First-principles data

According to optB86b-vdW on r²SCAN geometries, a Ga_Si center in Ni3Si (space group Pm-3m) (remark: not checked against measurements) has a Ga impurity formation energy, referenced to bulk Ga and bulk Si of 0.58 eV.
At the HSE06 level, the (P_Si–P_Si) defect complex in zircon-type ZrSiO4 (charge +1, spin 1/2, about Cs symmetry, nucleus: O with 1 P at 1.52 Å and 2 Zr at 2.27 to 2.34 Å, 2.27 Å from the atom with the most spin) (remark: this charge is never the stable one) shows a p-orbital spin population in the atom's PAW sphere of -0.001 electrons.
According to ωB97X-D3(BJ), the pre-reactive complex for the silylation reaction NiCl2 + Si2Cl6 → Ni(SiCl3)Cl + SiCl4 in the gas phase (S = 1) has a Si–Cl separation for the bond created by the reaction of 3.13 angstrom and a Si-Cl MBO (bond formed on reaction) of 0.12.
According to r²SCAN+rVV10, the removal of one surface atom as LaF3(g) on hexagonal La2O3(0001) surface, bare to begin with, after 3.3 O per nm² were each replaced by 2 F (cell area 1.20 nm²) (remark: not checked against measurements; a rebuilt layer, which a real surface needn't reach; an upper bound) has an energy of removal at the most favourable site found, using surface ligands where any are needed of 7.75 eV.
At the r2SCAN level, cleavage fracture on a (10-10) plane decorated with Al_Ga substitutional defects in GaN (space group P63mc) (WZ structure, 1 Al per 4 primitive 2D cells (1.51 per nm²), cell charge q = 0, layer spacing at the cut 1.84 Å, Ga and N outermost on each face, Al in the still intact crystal) shows a Bader charge on Al of 2.41 e, a nearest Al–N separation of 1.894 angstrom and an expansion perpendicular to the sheet of -0.02 angstrom.
At the RPBE//rev-vdW-DF2 level, CH3CHI* on hfac-precovered Ru(0001) (1.3 hfac/nm²) (1.59 nm² cell, hfac: hexafluoroacetylacetonate) (remark: the same calculation in rev-vdW-DF2 missed its lab check on clean surfaces) shows an energy of formation from CH4(g), HI(g) and H2(g) of 1.58 eV.
According to HSE06, the (F_O–Ti_Hf) defect complex in zircon-type HfSiO4 (global-minimum configuration found for each charge state) (remark: not checked against measurements) has a change in defect formation energy at -1.5% volumetric strain under hydrostatic deformation, charge state +1, Fermi level at the VBM of -127 meV, a change in defect formation energy at +1.5% volumetric strain under hydrostatic deformation, charge state +1, Fermi level at the VBM of 115 meV, a formation energy at -2% (001) biaxial strain relative to the unstrained crystal, charge state +1, Fermi level at the valence band maximum of -345 meV, a formation energy at +2% (001) biaxial strain relative to the unstrained crystal, charge state +1, Fermi level at the valence band maximum of 241 meV, a ΔE_form (-1% strain, uniaxial stress ∥ [100], q = +1, EF at VBM, most stable orientation) of -107 meV and a ΔE_form (+1% strain, uniaxial stress ∥ [100], q = +1, EF at VBM, most stable orientation) of 31 meV.
At the r2SCAN level, P migration by the interstitial mechanism in TiAl3 (space group I4/mmm) (on the way P takes a site of Al and pushes that atom out, at the highest saddle for diffusion in three dimensions, P next to 5 Al and 2 Ti, host Al displaced off the lattice sites) shows a Bader charge on P of -2.49 e and a volume of the P atom's Bader basin of 23.1 Å³.
At the r2SCAN level, C on O's site with added H near the interface of amorphous Al2O3 on β-Ga2O3(-201) (3.4 Å deep, β-Ga2O3 side of interface 1) (remark: one site in one model; not checked against measurements) shows a binding energy (positive if bound) relative to interstitial H 4.3 Å into the β-Ga2O3 (Fermi level at the CBM of β-Ga2O3) of 2.67 eV.
According to HSE06, the (Hf_In–Zn_Ga) defect complex in ZnGaInO4 (space group P2/m) (Ga and Zn ordered in rows, charge +1, spin 1/2, on the In site with 6 O at a mean 2.19 Å, about Cs symmetry, nucleus: In with 6 O at 2.15 to 2.25 Å, 3.14 Å from the atom with the most spin) (remark: the isotropic part lacks core polarization) has a smallest-magnitude principal component of the indium-115 hyperfine interaction of -12.3 MHz, an intermediate-magnitude principal value of the ¹¹⁵In hyperfine tensor of -12.4 MHz and a largest-magnitude principal value of the ¹¹⁵In hyperfine tensor of -13.6 MHz.
At the PBEsol on r²SCAN geometries level, vacancy-mediated iridium diffusion in ZrC (space group Fm-3m) (on the Zr sublattice, in a pair with one Zr vacancy) (remark: the same calculation in r2SCAN missed its lab check; a lower path may be missing) shows an Ea for diffusion at constant cv of 3.08 eV.
At the PW6B95-D3(BJ)//ωB97X-D3(BJ) level, the gas-phase conversion of SiHCl3 to PH2SiCl3 via protonolysis by PH3 with release of H2 (remark: the same calculation in ωB97M-V missed its lab check on activation energies) shows a ΔH‡ (298 K, singlet path, vs. separated reactants) of 222.6 kJ mol⁻¹.